Simulation summary

| Compound | Space group | Functional | Average distance from the Ge site to its first coordination shell [Å] |
|---|---|---|---|
| ZrGe2O6 | Cm, no. 8 | r2SCAN | 1.864 |